DFT results

[optB88-vdW//rev-vdW-DF2] bond scission of adsorbed SiHCl3 that gives SiHCl2* and Cl* on nickel (111) (remark: the same calculation in rev-vdW-DF2 missed its lab check; it probably has a faster way to split; the saddle is mainly another motion than the bond's breaking): activation barrier from the adsorbed reactant = 0.37 eV, energy of the transition state relative to the gas-phase reactant = -0.19 eV
[r²SCAN+rVV10] clean (0001) surface of ruthenium, Cl atom (in ClMoO2; bonded to Mo) of the adsorbed product of the step MoO2Cl2 → MoO2Cl* + Cl*, adsorbate coverage of 0.99 per nm² (remark: the product may have lower forms): bond length Cl-Mo = 2.27 Å, height above the adsorbate-free surface's top heavy atom = 3.8 Å
[r²SCAN+rVV10] amorphous Si3N4, surface groups: 4.3 NH2/nm² + 4.3 NH/nm², reaction C2F3O2* + H2O → CF3COOH + OH* at a full inhibitor layer of CF3COOH (bound by CF3COOH + NH2* → C2O2F3* + NH3; 3.4 per nm²), surface cell area 1.16 nm² (remark: one patch of a glass that a learned potential made; the slab has a lower form): H-O distance at the transition state (a bond that the reaction forms) = 1.21 Å, O-Si distance at the transition state (a bond that the reaction forms) = 1.76 Å, O-H distance at the transition state (a bond that the reaction breaks) = 1.19 Å, O-Si distance at the transition state (a bond that the reaction breaks) = 1.97 Å, lower bound on the transition state's imaginary frequency = 278 cm-1, zero-point correction to the transition-state energy (relative to the separated reactants) = 0.04 eV
[PBEsol + transition-state theory with r²SCAN vibrations] surface monovacancy on fcc Ir(210), ideal bulk termination (remark: the same calculation in r2SCAN missed its lab check on pure metals' adatoms; this ideal face wouldn't be stable in equilibrium): log10 of the defect's own diffusion coefficient in cm²/s at 300 °C (along [001]) = -15.6